Simulation summary

compound, system, theory, remark, log10 of the gas pressure in bar (25 °C), log10 of the gas pressure in bar (100 °C), log10 of the gas pressure in bar (400 °C)
one additional N atom incorporated in an amorphous W2N matrix, "mean over cells, most stable site half filled in equilibrium with ideal N2 gas", DFT-r2SCAN, "not checked against measurements; the glass itself settled at a site, which makes this unsure; a learned potential made the glass", -38.4, -28.8, -12.0
one additional O atom incorporated in an amorphous Ru70Ta30 matrix, "mean over cells, most stable site half filled in equilibrium with ideal triplet O2 gas", PBEsol on rescaled r2SCAN geometries, "not checked against measurements; a most stable site has a host atom moved to another place, and a lower one may have been missed; a learned potential made the glass", -82.8, -64.3, -31.6
one additional N atom incorporated in an amorphous TaN matrix, "mean over cells, most stable site half filled in equilibrium with ideal N2 gas", PBEsol on rescaled r2SCAN geometries, "not checked against measurements; the glass itself settled at a site, which makes this unsure; a most stable site has a host atom moved to another place, and a lower one may have been missed; a learned potential made the glass", -56.3, -43.1, -19.8
one additional H atom incorporated in an amorphous Pd80Si20 matrix, "mean over cells, most stable site half filled in equilibrium with ideal H2 gas", DFT-r2SCAN, this method missed its lab check on diffusion barriers; a learned potential made the glass, 0.1, 1.3, 3.4
one additional O atom incorporated in an amorphous Ru37Ta37N26 matrix, "mean over cells, most stable site half filled in equilibrium with ideal triplet O2 gas", DFT-r2SCAN, not checked against measurements; a learned potential made the glass, -105.8, -82.6, -41.6
an extra H atom in amorphous Ni50Zr50, "mean over cells, most stable site half filled in equilibrium with ideal H2 gas", RPBE on rescaled r2SCAN geometries, "the same calculation in r2SCAN missed its lab check on diffusion barriers; the glass itself settled at a site, which makes this unsure; a learned potential made the glass", -14.6, -10.3, -2.6
one additional F atom incorporated in an amorphous Mo2C matrix, "mean over cells, most stable site half filled in equilibrium with ideal F2 gas", RPBE on rescaled r2SCAN geometries, "not checked against measurements; a most stable site has a host atom moved to another place, and a lower one may have been missed; a site's energy may be too low, if the glass itself settled; a learned potential made the glass", -32.0, -23.8, -9.4
one additional O atom incorporated in an amorphous Ti37Al27C36 matrix, "mean over cells, most stable site half filled in equilibrium with ideal triplet O2 gas", PBEsol on rescaled r2SCAN geometries, "not checked against measurements; the glass itself settled at a site, which makes this unsure; a site's energy may be too low, if the glass itself settled; a most stable site has a host atom moved to another place, and a lower one may have been missed; a learned potential made the glass", -139.8, -109.8, -56.8
an extra O atom in amorphous W4N, "mean over cells, most stable site half filled in equilibrium with ideal triplet O2 gas", PBEsol on rescaled r2SCAN geometries, "not checked against measurements; the glass itself settled at a site, which makes this unsure; a most stable site has a host atom moved to another place, and a lower one may have been missed; a learned potential made the glass", -85.3, -66.1, -32.4
one additional O atom incorporated in an amorphous Ti35Si22N43 matrix, "mean over cells, most stable site half filled in equilibrium with ideal triplet O2 gas", PBEsol on rescaled r2SCAN geometries, "not checked against measurements; a site's energy may be too low, if the glass itself settled; a most stable site has a host atom moved to another place, and a lower one may have been missed; a learned potential made the glass", -126.2, -98.9, -50.6
an extra O atom in amorphous Ru50Ta50, "mean over cells, most stable site half filled in equilibrium with ideal triplet O2 gas", DFT-r2SCAN, not checked against measurements; a learned potential made the glass, -106.4, -83.1, -41.9
an extra O atom in amorphous W2C, "mean over cells, most stable site half filled in equilibrium with ideal triplet O2 gas", RPBE on rescaled r2SCAN geometries, not checked against measurements; a learned potential made the glass, -41.2, -30.9, -12.9
one additional O atom incorporated in an amorphous TiSi matrix, "mean over cells, most stable site half filled in equilibrium with ideal triplet O2 gas", RPBE on rescaled r2SCAN geometries, "not checked against measurements; a site's energy may be too low, if the glass itself settled; a most stable site has a host atom moved to another place, and a lower one may have been missed; a learned potential made the glass", -103.4, -80.7, -40.6
one additional Cl atom incorporated in an amorphous Ta2N matrix, "mean over cells, most stable site half filled in equilibrium with ideal Cl2 gas", PBEsol on rescaled r2SCAN geometries, "not checked against measurements; the glass itself settled at a site, which makes this unsure; a most stable site has a host atom moved to another place, and a lower one may have been missed; a cell of the glass isn't fully settled; a learned potential made the glass", -20.1, -14.2, -3.9
an extra H atom in amorphous Ta4N5, "mean over cells, most stable site half filled in equilibrium with ideal H2 gas", DFT-r2SCAN, not checked against measurements; a learned potential made the glass, -3.2, -1.2, 2.4
one additional H atom incorporated in an amorphous TiN matrix, "mean over cells, most stable site half filled in equilibrium with ideal H2 gas", RPBE on rescaled r2SCAN geometries, not checked against measurements; a learned potential made the glass, -7.1, -4.3, 0.8